First-principles data

SeTe2Zn3 (P3m1); Stillinger-Weber (force field); shear modulus (Hill average) 28.33 GPa; Young's modulus (Hill average) 74.83 GPa; elastic constant C11 114.9 GPa; elastic constant C12 54.38 GPa; elastic constant C13 45.40 GPa; elastic constant C33 107.5 GPa
CuZnO2 (copper zinc oxide) (R-3m), at 12 GPa; r2SCAN+rVV10; density of states within about 0.2 eV of the Fermi level 0.511 states/eV per atom; mean Fermi velocity 2.337 10⁵ m/s; spin polarisation near the Fermi level -100 %; largest spin moment on one atom 0.627 μB
IrNiSi (F-43m); LDA; density of states within about 0.2 eV of the Fermi level 0.773 states/eV per atom; mean Fermi velocity 3.764 10⁵ m/s
Mg3MnCr8O16 (magnesium manganese chromium oxide) (Cm); PBE+U; lattice constant a 10.39 Å; lattice constant b 6.023 Å; lattice constant c 10.39 Å; β of the conventional cell 109.1 °